First-principles data

Q: What does r²SCAN+rVV10 with HSE06 band edges give for an YSi2(10-11) (P6/mmm)/4H SiC(11-20) stack (remark: this method failed a lab check: a barrier's change between two metals on one substrate)?
A: The n-type Schottky barrier is 1.50 eV and the p-type Schottky barrier is 1.65 eV.

Task: estimate the r²SCAN with HSE06 band edges result for Zr/BeTe(001) (remark: this method failed a lab check: a barrier's change between two contacts on one III–V crystal; this method failed a lab check: a barrier's change between two nitrides or other such compounds on Si or Ge).
Answer: n-type Schottky barrier 1.89 eV and p-type Schottky barrier 0.52 eV

Task: estimate the r²SCAN with HSE06 band edges result for Ni3Si/Si(111), with interfacial Zn (remark: this method failed its lab check).
Answer: n-type Schottky barrier 0.59 eV and p-type Schottky barrier 0.53 eV

Q: What does r²SCAN with HSE06 band edges give for PdSi/Si(100), with interfacial Ga (remark: this method failed its lab check)?
A: The n-type Schottky barrier is 0.65 eV and the p-type Schottky barrier is 0.47 eV.

Task: estimate the DFT (r2SCAN) result for P impurity on the N site at the Pt(001)/GaN(0001) interface (1.42×10¹⁴ per cm²) (remark: the cell has a built-in field; a lone dopant may differ; an idealized interface; this method failed its lab check on Si and Ge).
Answer: Schottky barrier height for electrons 0.52 eV and φB,p 1.83 eV

Task: estimate the r²SCAN+rVV10 with HSE06 band edges result for an AlTi4N3(0001) (P6_3/mmc)/MgGeO3(110) (C2/c) stack (remark: this method failed a lab check: a barrier's change between two metals on one substrate).
Answer: n-type Schottky barrier 1.11 eV and p-type Schottky barrier 3.48 eV

Q: What does r²SCAN with HSE06 band edges give for Ru/BAs(110) (remark: this method failed a lab check: a barrier's change between two contacts on one III–V crystal; this method failed a lab check: a barrier's change between two nitrides or other such compounds on Si or Ge)?
A: The n-type Schottky barrier is 1.26 eV and the p-type Schottky barrier is 0.50 eV.

Q: What does r²SCAN with HSE06 band edges give for Ru on F-terminated diamond(111) (remark: this method failed its lab check)?
A: The n-type Schottky barrier is 1.20 eV and the p-type Schottky barrier is 4.10 eV.

Q: What does r²SCAN+rVV10 with HSE06 band edges give for a TiSe(10-10) (P6_3/mmc)/CaTiSiO5(100) (P2_1/c) stack (remark: this method failed a lab check: a barrier's change between two metals on one substrate)?
A: The n-type Schottky barrier is 0.40 eV and the p-type Schottky barrier is 4.34 eV.

Q: What does r²SCAN with HSE06 band edges give for YGa2/ZnO(0001) (remark: this method failed its lab check)?
A: The n-type Schottky barrier is -0.85 eV and the p-type Schottky barrier is 3.35 eV.

Q: What does r²SCAN with HSE06 band edges give for Ni2Ga3/3C-SiC(100) (remark: this method failed its lab check)?
A: The n-type Schottky barrier is 0.60 eV and the p-type Schottky barrier is 1.62 eV.

Q: What does r²SCAN+rVV10 with HSE06 band edges give for a CrB4(001) (Pnnm)/BP(110) (F-43m) stack (remark: this method failed a lab check: a barrier's change between two metals on one substrate)?
A: The n-type Schottky barrier is 1.57 eV and the p-type Schottky barrier is 0.38 eV.

Task: estimate the r²SCAN with HSE06 band edges result for NiZn on ZnTe(001) (remark: this method failed its lab check).
Answer: n-type Schottky barrier 1.21 eV and p-type Schottky barrier 0.74 eV

Q: What does r²SCAN+rVV10 with HSE06 band edges give for Pm-3m VIr3(110) on P42/mnm SnO2(100) (remark: this method failed a lab check: a barrier's change between two metals on one substrate)?
A: The n-type Schottky barrier is -0.18 eV and the p-type Schottky barrier is 3.03 eV.

Q: What does r²SCAN with HSE06 band edges give for GdSi/Si(100), with interfacial Ga (remark: this method failed its lab check; 4f levels left out)?
A: The n-type Schottky barrier is 0.44 eV and the p-type Schottky barrier is 0.68 eV.

Q: What does r²SCAN with HSE06 band edges give for Hf5Ge3/AlGaAs2(110) (remark: this method failed its lab check)?
A: The n-type Schottky barrier is 0.71 eV and the p-type Schottky barrier is 1.03 eV.